| Crystal | Space group | System | Functional | Electron affinity χ [eV] |
|---|---|---|---|---|
| Ir3Si7(211) | Im-3m, #229 | half a plane of Si termination above 2 Si, from the bulk band edges | r2SCAN | 4.22 |